At the rev-vdW-DF2 level, *Co(CH2CHCH2)(CO)3 decomposition to *Co(CO)3 + *CH2CHCH2 over the Si-terminated (111) facet of CoSi2 already covered by 8.1 Cl adatoms per nm² (periodic surface cell of 1.49 square nanometres) (remark: this method missed its lab check on clean surfaces' barriers; the surface itself rearranges; a lower path may have been missed) shows an energy barrier for the surface reaction from the adsorbed initial state of 2.28 eV and an Ea,app (from the gas-phase reactant) of 1.86 eV.
At the PBE0-D3(BJ)/SMD//B3LYP-D4 level, Ge-H scission by H2O (aq., Ge(GeH3)(SiH3)2-H cluster for SiGe) (model with 3 extra explicit waters, reacting directly in pure water without forming an adduct) (remark: this method missed its lab check; the change with temperature is unreliable; ωB97M-V's barriers for Ge and SiGe are far above those from measured etch rates) shows a per-bond log10 TST rate (rate in s⁻¹) in water alone at T = 80 °C of -15.6 and a per-bond log10 TST rate (rate in s⁻¹) in water alone at T = 160 °C of -11.6.
According to r²SCAN+rVV10, a surface Ru atom (bonded to 9 Ru, and to N and Si of the adsorbate; 1.2 Å below the adsorbate-free surface's top heavy atom) beside reacted SiH2(NEt2)2 (split into C8H20N2Si (on O and Ru) and 2 × H (on Ru)) on Ru(0001), with a quarter layer of O in hcp hollows (2×2) (coverage 0.57 per nm²) (remark: other products may be lower) has a smallest bond length d(Ru–Ru) of 2.54 angstrom, a longest Ru–Ru bond of 2.90 angstrom, a d(Ru–N_ads) of 2.32 angstrom and a d(Ru–Si_ads) of 2.70 angstrom.
According to rev-vdW-DF2//r²SCAN+rVV10, the etch reaction AlF3(s) + PEt3(g) → AlF3(PEt3)(g) of AlF3 (bulk) [R-3c] (remark: only r2SCAN+rVV10 has a lab check's verdict) has an energy of the overall reaction per atom removed of 1.23 eV.
According to rev-vdW-DF2, Si2Cl6 on Co/Si-terminated CoSi(100) with 3.4 preadsorbed PF3 per nm² (periodic surface cell of 1.17 square nanometres) (remark: this method missed its lab check on clean surfaces) has a binding energy to the surface (negative if bound) of -1.05 eV.
At the HSE06 level, an Ag atom occupying a Si lattice site in quartz (O2Si) [P3_221] shows a displacement of Ag from the lattice site in charge state -1 of 0.21 angstrom.
At the r2SCAN level, Ti at the Σ13 (510)[001] symmetric tilt grain boundary in fcc Al (substituting for Al 3.0 Å from the boundary plane, one solute atom per 1.22 nm²) (remark: this method missed its lab check; may depend on the cell's size) shows an E_seg vs. substitutional solute in bulk Al (E_seg < 0: segregation favored) of -0.03 eV.
At the HISS level, an O vacancy near the interface of SiO2 on Ge(001) (5.3 Å into the amorphous SiO2 from interface 2, at a site bonded to 2 Si) (remark: one site in one model; one charge is only metastable; the same calculation in HSE06 missed its lab check) shows a +2/+1 trap level above the germanium valence band edge of -0.52 eV, a +2/0 trap level above the germanium valence band edge of -1.69 eV and a +1/0 trap level above the germanium valence band edge of -2.85 eV.
According to RPBE on rescaled r²SCAN geometries, the substitutional Ti-Cl pair (both on Mo sites) in Mo [Im-3m] (108-atom host supercell) (remark: not checked against measurements; only an order of magnitude, with no vibrational entropy) has a log10 of the equilibrium association constant K = [XY]/([X][Y]) in dilute solution at 100 °C (pair and free-solute concentrations per host atom) of 2.6 and a log10 of the equilibrium association constant K = [XY]/([X][Y]) in dilute solution at 400 °C (pair and free-solute concentrations per host atom) of 1.7.
At the r²SCAN+rVV10//rev-vdW-DF2 level, the reaction Ta(N(CH3)2)5(NH3)* → Ta(HN(CH3)2)(N(CH3)2)4(NH2)* on N-terminated ε-TaN(10-11) (remark: this method puts whole depositions too far uphill) shows a reaction energy relative to isolated adsorbed species, without coadsorbate interactions of -0.99 eV.
According to rev-vdW-DF2, the band of the C-C stretch of CH3 bonded to C (mixed with the C-C stretch of CH bonded to two C; the higher in wavenumber of 2 such; 2 modes per cell) at the reacting site after the step Si-H* + Ir(acac)3 → Si-Ir(acac)2* + Hacac on Si(100)-(2×1)-H phase with all dimers doubly occupied as H–Si–Si–H (slab model with a cell area of 1.2 nm²) (remark: not checked against measurements; the product may have lower forms) has an out-of-plane IR intensity per cell of 3.9 km/mol.
According to RPBE//rev-vdW-DF2, the reaction Hf(MeCp)2(CH3)* → Hf(MeCp)2* + CH3* on Hf/N-terminated HfN(100) (remark: this method puts whole depositions too far uphill) has a reaction energy relative to isolated adsorbed species, without coadsorbate interactions of -0.60 eV.